Simulation summary

| formula | symmetry | method | resistivity–mean free path product along the worst axis [×10⁻¹⁶ Ω m²] |
|---|---|---|---|
| Ge₃Ir₄SnY₂ | P4̄m2 | r2SCAN | 35.1 |
| HfZr3Se6 | C2/m | r2SCAN | 29.7 |
| Gd₂IrPb | P4/mmm | r2SCAN | 67.0 |
| CoPt₃V | C2/c | r2SCAN | 32.9 |